Calculated properties

gas-phase reaction TaCl5(PH3) → TaCl5 + PH3 by PBE0-D3(BJ) => d(Ta-P) to the leaving ligand in the reactant 2.703 angstrom, Wiberg-Mayer bond order to the leaving group (total) 0.45, relaxed force constant (1/compliance constant) of the scissile bond 81 N/m, total Bader charge of the departing ligand in the reactant complex 0.16 e, vertical electronic dissociation energy (unrelaxed fragments) 112 kJ/mol